Calculated properties

crystal  symmetry  case  functional  remark  result  experimental value
indium scandium zinc oxide InScZnO4  R3m  (11-20) surface plane, 5.1 Å film  GGA-PBEsol  -  theoretical smallest direct gap 1.714 eV  -
GaAlAs2  Pmn21  (100) surface, 4.0 Å film  r²SCAN  -  surface energy 0.63 J/m²  -
In4AsP2Sb  P-42m  -  LAK  -  hole mass (harmonic mean over directions) 0.084 m_e; energy of mixing from In4P3Sb and In4As3Sb in the P-43m structure 2.126 meV/atom  -
W2FeB2  Immm  (100) surface, 7.9 Å film  MACE-MPA-0 (machine-learned potential)  -  surface energy 3.98 J/m²  -
scandium tantalum aluminum nitride Sc3Ta3Al2N2  Amm2  -  GGA-PBEsol  -  volume 15.4 Å³ per atom  -
Cs2KRbS6  Cm  -  SevenNet-l3i5 (machine-learned potential)  -  transverse speed of sound in a polycrystal 1.332 km/s; elastic Debye temperature 137.3 K  -
GeSiO4  C2221  -  GGA-PBE  -  volume 15.3 Å³ per atom  -
TiAl2  I41/amd  (001) surface, 18.1 Å film  EAM (force field)  -  surface energy 1.09 J/m²  -
Ag3Cu3Sn2 intermetallic  Pmm2  In-on-Sn substitution (In_Sn) (site 1 of 2), 25% In  GGA-PBEsol  -  lattice constant a 4.475 Å; lattice constant b 5.789 Å; lattice constant c 4.958 Å; mean distance from the doped site to its 12 nearest neighbours 2.865 Å; change in volume per atom -0.511 %  -
yttrium scandium aluminum nitride YSc4AlN6  C2/m  -  r²SCAN  -  formation energy -1.94 eV per atom  -
titanium carbide TiC  -  film with its surfaces parallel to the (001) planes, about 9 Å thick  GGA-PBE  -  work function 4.45 eV  -
Na4SeS5  Cm  -  DFT-LDA  -  formation energy -0.78 eV per atom  -
In5PSb4  R3m  -  GGA-PBEsol  doubtful: it relaxed to a cell whose proportions differ from the given one's by over 8%  density of states within about 0.4 eV of the Fermi level 0.057 states/eV per atom  -
Cu(1 1 1) slab  Fm-3m  6.2 Å film  GGA-PBE  -  work function 4.72 eV  work function 4.9 eV (single crystal, (111) face, photoemission)
sodium iodide NaI  Fm-3m  Ag-on-Na substitution (Ag_Na), 1 in 16  HSE06@PBE  -  theoretical widest gap near the Fermi level 4.041 eV; theoretical gap between filled and empty levels 4.041 eV  undoped NaI (rock salt, Fm-3m): band gap 5.9 eV (mostly low-temperature values)
manganese rhodium phosphide MnRhP4  P2/m  -  MACE-MPA-0 (machine-learned potential)  -  formation energy -0.57 eV per atom  -
SnPt3PdTi4Si3  R3m  -  r²SCAN  -  density 8.573 g/cm³; mean distance to the nearest neighbour 2.543 Å; lattice constant a 8.418 Å; lattice constant c 10.29 Å; mean distance from Sn to its 4 nearest neighbours 2.659 Å; mean distance from Si to its 4 nearest neighbours 2.549 Å  -
β-GaS  -  2D sheet, 1 layer  DFT-LDA  -  electron affinity 4.13 eV  -
chlorargyrite (AgCl)  -  -  r²SCAN  -  formation energy -0.62 eV per atom  formation enthalpy -30.36 kcal/mol (298.15 K)
cadmium mercury zinc telluride Cd3HgZnTe5  R3m  -  Stillinger-Weber (force field)  -  lowest optical phonon at the zone centre (negative if imaginary) 25.94 cm⁻¹  -
SnSi5Ge6  Pm  neutral Ge vacancy (V_Ge) (site 5 of 6), 24-atom cell, from the pure elements  SevenNet-l3i5 (machine-learned potential)  -  formation energy 2.61 eV  -
Ni4AuCuSn2 intermetallic  R-3m  neutral Cu antisite on the Au site (Cu_Au), 32-atom cell, from the pure elements  MACE-MPA-0 (machine-learned potential)  -  formation energy -0.05 eV  -
AgSbS3  C2/m  -  GGA-PBEsol  -  electron effective mass 0.15 electron masses  -
TiNbO4  -  (100) film, about 10 Å thick ({110} on the underlying tetragonal axes), with Se for the outermost O  revPBE+U  -  magnetic moment 0.12 μB per atom  -
bcc Sn  Im-3m  -  DFT-LDA  doubtful  density of states within about 0.4 eV of the Fermi level 0.555 states/eV per atom  -
SD-Li2PNO2  -  Sn-on-P substitution (Sn_P), 1 in 6  r²SCAN  -  net spin moment of the cell 1 μB; largest spin moment on one atom 0.468 μB  -
MoN  P63/mmc  -  r²SCAN  -  density of states within about 0.2 eV of the Fermi level 0.358 states/eV per atom  -
β-GaTe  -  2D sheet, 1 layer  r²SCAN+D3(BJ)  -  ionization energy 5.58 eV  GaTe (C2/m): ionisation energy 4.95 eV
Pt4Ni2GeSi5  Pm  -  r²SCAN  -  density of states within about 0.4 eV of the Fermi level 0.235 states/eV per atom  -
L12 Au3Pt  Pm-3m  neutral native Au interstitial (Au_i), 32-atom cell, Pt-rich  GGA-PBE  doubtful: it includes the strain energy of another functional's geometry  formation energy 5.55 eV  -
potassium niobium oxide KNbO3  Pm  Hf-on-Nb substitution (Hf_Nb), under +2.25% of biaxial strain in the (001) plane, 1 in 6  DFT-LDA  doubtful: the moment doesn't fit the electron count, so bands are partly filled on this k-mesh  net spin moment of the cell 0.507 μB; largest spin moment on one atom 0.025 μB  -
hafnium titanium silicide HfTiSi4  P2/c  (0 0 1) surface plane, 6.0 Å film  PET-OMat-S (machine-learned potential)  -  surface energy 1.64 J/m²  -